Calculated properties

Crystal  Symmetry  Method  Result
PtRh  R-3m  BEEF-vdW  density of states N(E) averaged over approximately EF ± 0.4 eV 1.694 states/eV per atom
BaHfLa2O6  #146  GGA-PBEsol  computed minimum direct energy gap 4.175 eV
Ca3Cd2Al  P4/mmm  PET-MAD-S 1.6 (machine-learned potential)  mean atomic volume 27 A^3/atom
CN2Ti4  #119  GGA-PBEsol  compression modulus 241 GPa